## S at the Σ13 (431)[-111] symmetric tilt grain boundary in bcc Mo, one solute atom per 1.01 nm²
RPBE results
remark: only its sign in r2SCAN was checked against measurements
Rice-Wang change in the work of separation per solute atom (negative if embrittling) (solute at its most stable site on either fracture surface): -2.53 eV